Compound; System; Method; Remark; Spectral width of the emission at T = 0 K (h⁺ capture, initial q = 0) [eV]
m-HfO2; C atom occupying an O lattice site, 4-fold Hf-coordinated O site, mean distance 2.20 Å, total magnetic moment 1 μB for q = +1 and 0 μB for q = 0, metastable configuration for q = +1; HSE06; "one charge is never the lowest (negative U); the host also self-traps holes; such values missed their lab check"; 0.53